HSE06 predicts that the (110) surface of La4YGa5 (P4/mmm) (7.8 Å film) has a N(E) within ~0.2 eV of E_F of 0.823 states/eV per atom.
EAM (force field) gives Au4Ag3Al (No. 123) (remark: doubtful: it relaxed to a cell whose proportions differ from the given one's by over 8%) a shear modulus (VRH average) of 32.21 GPa, a Hill Young's modulus E_H of 89.28 GPa, an elastic stiffness constant C11 of 197.4 GPa, an elastic stiffness constant C12 of 95.04 GPa, an elastic stiffness constant C13 of 115.2 GPa and an elastic stiffness constant C33 of 140.7 GPa.
HSE06 predicts that Zn_Ga in In2GaSb3 (No. 12) (on 1 of 4 sublattice sites) has a N(E) within ~0.4 eV of E_F of 0.302 states/eV per atom.
MACE-MPA-0 (machine-learned potential) predicts that BaIr2As2(100) surface (No. 139) (6.1 Å slab) has a surface energy γ of 0.96 J/m2.
PBEsol gives TaNb2Mo2Si10(001) surface (No. 69) (11.4 Å slab) a work function φ of 3.88 eV.
r2SCAN+rVV10 gives a sheet of TiSn4Se10 an EA of 5.72 eV.
PET-OMat-S (machine-learned potential) gives Al4PAs2Sb (No. 82) a Debye temperature Θ_D from the average sound velocity of 371.1 K.
GAM predicts that BaFeNiP2 (No. 5) has a N(E) within ~0.4 eV of E_F of 0.599 states/eV per atom and a max. atomic spin moment m_s of 2.269 μB.
r2SCAN+SOC predicts that Ag4Cu3(100) surface (No. 107) (5.6 Å slab) (remark: doubtful: the cells may differ in a second way, such as a distortion that only some of them made, so their differences needn't come from the stated change) has a work function φ of 4.38 eV.
r2SCAN+rVV10 predicts that Mn_Cu in CuCdAlTe3 (No. 8) (on 1 of 6 sublattice sites) (remark: doubtful: it includes the strain energy of another functional's geometry) has a substitution energy of 0.34 eV.
OFR2 predicts that Ge substituting for As (6-fold site) in WAs2 (C2/m) (1 in 24) (remark: doubtful: it includes the strain energy of another functional's geometry) has a substitution energy of -0.10 eV.
HSE06 gives the (110) surface of NbCuAl (I4mm) (12.2 Å film) a calculated VBM–CBM gap of 0.00 eV.
HSE06 predicts that the (110) surface of Ir7Rh3 (C2/m) (11.0 Å film) (remark: doubtful: it includes the strain energy of another functional's geometry) has a surface energy γ of 3.25 J/m2.
LDA predicts that ordered GeS0.25Se0.75 (No. 11) has a harmonic mean of the directional hole effective masses of 0.487 m_e.
r2SCAN predicts that ZrPd3(100) surface (No. 139) (4.0 Å slab) has a surface energy γ of 1.99 J/m2.
RS-DDH gives Hg_Cd in Ag2CdO4 (No. 15) (on 1 of 4 sublattice sites) a calculated widest gap in the density of states around E_F of 1.801 eV and a calculated energy gap between occupied and unoccupied states of 1.801 eV.